1. rhombohedral Co3IrHf2 (space group R-3m): r²SCAN+rVV10 net spin moment 0.66 μB/atom
2. WNi4 (space group I4/m): MACE-MPA-0 (machine-learned potential) (remark: without LO-TO splitting) highest Γ-point phonon frequency 225 cm^-1
3. Ir5Pt (space group Cmmm): HSE formation energy from the elements 0.05 eV per atom
4. thortveitite-type Sc2Si2O7, -1.2% (001) biaxial strain: r²SCAN longest O–neighbour distance in the first coordination sphere 1.631 Å, perpendicular strain ε⊥ along the (001) normal 1.193 %
5. monoclinic CdZnSSe (space group Cm): PET-OMat-S (machine-learned potential) V/N 24.8 A^3/atom
6. tetragonal Zn4CdO5 (space group I-4m2): MACE-MPA-0 (machine-learned potential) V/N 13.2 A^3/atom
7. Ta5Zr (space group P2/m): GGA-PBEsol lattice parameter along the a axis 4.710 Å, cell parameter along the b axis 3.298 Å, c-axis length 7.427 Å, theoretical density 15.08 g/cm³, mean nearest-neighbour (NN) spacing 2.821 Å, mean separation ⟨d⟩ between zirconium and its 8 closest neighbors 2.918 Å
8. tetragonal Pb4S2SeTe (space group I-4m2): PET-OMAD-S (machine-learned potential) lowest ω_opt(Γ) (< 0 if imaginary) -40.11 cm^-1
9. baddeleyite-type TiO2, +3% (001) biaxial strain: B3PW91 calculated E_gap 4.09 eV; vs experimental value: unstrained TiO2 (anatase, I41/amd): band gap 3.2 eV (bulk value)
10. orthorhombic Al4NiRhRu2 (space group Pmm2), uniaxial strain ∥ [100]: -1%: HSE average DOS within approximately ±0.2 eV of the Fermi level 0.153 states/eV per atom, ΔE vs. the undeformed cell 1.271 meV per atom, stress along the uniaxial loading direction (positive for tension) -3.230 GPa
11. orthorhombic AlAgMg (space group Cmcm): PET-OMAD-S (machine-learned potential) lowest ω_opt(Γ) (< 0 if imaginary) 69.39 cm^-1
12. cubic Zn3Hf (space group Pm-3m), cell parameters taken from NbZn3: PET-OMAD-S (machine-learned potential) Hill shear modulus 67.04 GPa, polycrystalline Young's modulus (Hill) 169.0 GPa, elastic modulus C11 169.3 GPa, elastic modulus C12 91.66 GPa, elastic modulus C44 96.60 GPa, Poisson's ratio (Voigt–Reuss–Hill average) 0.260